Simulation summary

DFT (r2SCAN) gives Rh7Pt5 in C2/m a mean Bader basin volume (Rh) of 13.5 Å³ and a mean Bader basin volume (Pt) of 15.6 Å³.
DFT (r2SCAN) predicts that Y5Sc in Cm, No. 8 has an electrons per atom (filled shells, Y 4d) of 2.1, a band centre from the Fermi level (filled shells, Y 4d) of -1.00 eV, an electrons per atom (filled shells, Sc 3d) of 1.7 and a band centre from the Fermi level (filled shells, Sc 3d) of -0.83 eV.
DFT (r2SCAN) gives Na4Ga3Ge3O12(BH4) sodalite an electrons per atom (filled shells, O 2p) of 5.1 and a band centre from the valence band top (filled shells, O 2p) of -1.52 eV.
DFT (r2SCAN) predicts that HfCoRu2C in P4/mmm, No. 123 has a field gradient Vzz (C) of 0.28 ×10²¹ V/m² and a field gradient's asymmetry (C) of 0.00.
DFT (r2SCAN) predicts that Sc4RuCu2 in R-3m has a field gradient Vzz (Ru) of 1.69 ×10²¹ V/m², a field gradient's asymmetry (Ru) of 0.00, a quadrupole coupling size (Ru) of 18.8 MHz, a highest NQR line (Ru) of 5.65 MHz, a field gradient Vzz (Cu) of -0.59 ×10²¹ V/m² and a field gradient's asymmetry (Cu) of 0.00.
DFT (r2SCAN) predicts that Cu3Au8In2 in Cmmm has a permittivity at 633 nm (ε1) of -16 and a permittivity at 633 nm (ε2) of 8.6.
DFT (r2SCAN) gives Ca3In in P6_3/mmc, No. 194 a reflectance (450 nm) of 44 %, a reflectance (550 nm) of 52 %, a reflectance (633 nm) of 70 % and a reflectance (650 nm) of 71 %.
DFT (r2SCAN) predicts that Pt7Cu3 in C2/m, No. 12 has an absorption of a small sphere in water (400 to 700 nm) of 14 μm²/μm³ and an absorption of a small sphere in water (700 to 1350 nm) of 2.3 μm²/μm³.
DFT (r2SCAN) predicts that Sc2PdSi3 in Cm, No. 8 has a volume of 16.2 Å³/atom.
r2SCAN+rVV10 gives Y5CuTe4 in I4/m, No. 87 an interband ε2 (0.5 eV) of 39, an interband ε2 (0.75 eV) of 31, an interband ε2 (1 eV) of 23, an interband ε2 (1.25 eV) of 15, an interband ε2 (1.5 eV) of 8.3 and an interband ε2 (2 eV) of 7.2.
DFT (r2SCAN) predicts that LiLaPd2Ge2 in P-3m1, No. 164 has an energy of formation of -0.83 eV/atom.
DFT (r2SCAN) predicts that NbNiAu in C2/m, No. 12 has a states at the Fermi level of 0.56 per eV per atom.
r2SCAN+SOC gives CsLiMnSe2 in I-4m2, No. 119 a magnetic anisotropy constant of 0.16 MJ/m³ and a magnetic anisotropy energy of 0.13 meV per magnetic atom.
DFT (r2SCAN) gives CaH4As2O8 (calcium dihydrogen arsenate) in P-1, No. 2 a gap slope with pressure of 39.4 meV/GPa, a calculated gap slope with log volume of -1.65 eV, a calculated least direct gap slope with log volume of -1.27 eV and a hydrostatic bulk modulus of 41.9 GPa.
DFT (r2SCAN) gives Ba2In7Sn in P-4m2, No. 115 a volume of 30.8 Å³/atom.
DFT (r2SCAN) gives Zr2AgIn5 in Pbam a field gradient Vzz (Ag) of 5.15 ×10²¹ V/m² and a field gradient's asymmetry (Ag) of 0.08.